## Al2LaYO6 [P-3m1]
r²SCAN results
computed band gap: 4.2 eV